Calculated properties

crystal, symmetry, system, functional, remark, result
protolytic elimination of HCl from TaH(CH3)3Cl + H2 to form TaH2(CH3)3 in the gas phase, -, -, ωB97X-D3(BJ), -, S(products) − S(reactants) at 298 K and 1 bar 40.9 J/(mol K); ΔZPE of reaction -0.6 kJ mol⁻¹
aqueous silicon oxynitride etch step in which water breaks the Si-N bond of the model cluster Si(OSiH3)2(NH2)-NHSiH3 with the help of NH3, -, "associative attack at 1 molar etchant, with 3 more water molecules included explicitly", ωB97M-V/SMD//B3LYP-D4, "this method missed its lab check; the change with temperature is unreliable; probably overstates the barrier, as another protonated group would leave first; ωB97M-V's Si-N barriers are far below those from measured etch rates", Gibbs free energy barrier at 80 °C (largest rise from the reactants or any preceding minimum) 61.9 kJ mol⁻¹; common logarithm of the transition-state theory (TST) rate per bond per second in 1 molar etchant at 80 °C 3.7
amorphous In-Ga-Zn oxide (In:Ga:Zn = 1:4:1), -, "O atom (bonded to 3 Ga; 2.78 Å from the defect) at interstitial H (charge -1; as H on metal; nearest metals Ga at 1.7 Å, Zn at 1.9 Å, Ga at 2.5 Å, Ga at 2.6 Å and Ga at 3.2 Å)", DFT (r2SCAN), "such values missed their lab check; a learned potential made the glass; usually not the lowest form at this charge; the sign means little, as η is near 1", ¹⁷O quadrupolar coupling constant C_Q 4.54 MHz; η (EFG) 0.91
rock salt GaN with Zn on 12.5% of the cation sites and Sn on 12.5% of the cation sites, -, "stress-free, one quasi-random Ga36Zn6Sn6N48 cell", r2SCAN+rVV10, not checked against measurements, lattice parameter a 4.278 Å
aqueous-phase attack of the HF2⁻ ion that cleaves the Si–N bond of Si(OH)3-NHSiH3 (a cluster representing silicon nitride), -, "no extra explicit H2O, [etchant] = 1 M, associative mechanism", r2SCAN-D4/SMD//B3LYP-D4, "this method missed its lab check; with so few waters the separated reactants lie too high, so the etchant seems too reactive", "relative Gibbs energy of the post-reaction complex (25 °C, separated reactants as zero) -50.9 kJ mol⁻¹"
O vacancy in the vicinity of the a-SiO2/a-La2O3 interface, -, "distance to interface 2 = 3.3 Å, in a-SiO2, Si coordination number 2", hybrid DFT (HSE06), one site in one model; a nearby site is lower; a lower state of another sort isn't counted; this method missed its lab check, thermodynamic transition level ε(+2/0) relative to the valence band maximum of amorphous La2O3 1.13 eV; E_CBM(a-La2O3) − ε(+2/0) 3.60 eV; thermodynamic transition level ε(+2/0) relative to the valence band maximum of amorphous SiO2 3.32 eV; E_CBM(a-SiO2) − ε(+2/0) 4.15 eV
"In-Ga-Zn oxide (amorphous, 2:1:2 metal atomic ratio)", -, "O atom (neighbours Zn at 1.97 Å (which has 4 O), In at 2.05 Å (4 O), In at 2.17 Å (6 O), Zn at 2.44 Å (5 O); 2.22 Å from the defect) at an O vacancy (charge +2; the missing O was bonded to 2 In, 1 Ga and 1 Zn; nearest metals Zn at 2.0 Å, Ga at 2.5 Å, In at 2.6 Å, In at 2.7 Å and Ga at 2.8 Å)", HSE06 on r2SCAN geometries, such values missed their lab check; a learned potential made the glass, ¹⁷O quadrupolar coupling constant C_Q -3.96 MHz; η (EFG) 0.77
monoclinic hafnium(IV) oxide, No. 14, "indium-carbon pair (In_Hf–C_O), charge 0, spin 1/2, on the O site with 3 Hf at a mean 2.08 Å, about C1 symmetry, nucleus: In with 5 O at 2.05 to 2.42 Å and 1 C at 2.10 Å, part of the defect, 2.1 Å from the atom with the most spin", r2SCAN on HSE06 geometries, -, NQCC of ¹¹⁵In -472 MHz; spin density integrated over the atom's Voronoi cell -0.003 electrons
"hydroxylated α-cristobalite SiO2(101) (single silanols, 4.9 OH/nm²)", -, "band of the symmetric C-H stretch of CH3 bonded to C (6 modes per cell) at the reacting site after the step O-H* + Hf(OiPr)4 → O-Hf(OiPr)3* + iPrOH, lateral cell size 1.6 nm²", rev-vdW-DF2, the product may have lower forms, bond length averaged over the stretching bonds 1.102 Å
the aqueous cleavage of the Si-O bond of Si-OH at a bridgehead of the cage Si(OSiH2O)3SiH (a cluster model of SiO2) by water (helped by H3PO4), -, "3 further explicit waters, etchant at 1 mol/L, associative path", ωB97M-V/SMD//B3LYP-D4, this method missed its lab check, Gibbs free energy barrier at 25 °C (largest rise from the reactants or any preceding minimum) 79.4 kJ mol⁻¹; common logarithm of the transition-state theory (TST) rate per bond per second in 1 molar etchant at 25 °C -1.1; log_10 of the per-bond second-order Eyring rate constant (M⁻¹ s⁻¹) at 25 °C in the dilute limit -1.1
monoclinic zirconium(IV) oxide, No. 14, "nitrogen-hafnium pair (N_O–Hf_Zr), charge 0, spin 1/2, on the O site with 3 Zr at a mean 2.09 Å, about C1 symmetry, nucleus: Zr with 6 O at 2.07 to 2.28 Å and 1 N at 2.12 Å, 2.12 Å from the atom with the most spin", hybrid DFT (HSE06), this charge is never the stable one, ⁹¹Zr quadrupole coupling constant CQ -22.4 MHz; quadrupole asymmetry parameter 0.58; spin density integrated over the atom's Voronoi cell 0.005 electrons; s-projected spin magnetization within the atom's PAW sphere -0.002 electrons; d-orbital spin population in the atom's PAW sphere -0.002 electrons; f-orbital spin population in the atom's PAW sphere 0.001 electrons
CH3CH(CH3)OH* dissociation to CH3CH(CH2)OH* + H* on CH2CHCH2/Ir(111) with 2.9 CH2CHCH2 species/nm², -, simulation cell of 1.03 nm² in the surface plane, r2SCAN+rVV10//rev-vdW-DF2, "the same calculation in rev-vdW-DF2 missed its lab check on clean surfaces' barriers; the layer rearranges into a higher form than its reference, and a lower one may exist", barrier height from the adsorbed reactant to the transition state 0.79 eV; ΔETS relative to the clean surface (gas-phase reference for both) 0.57 eV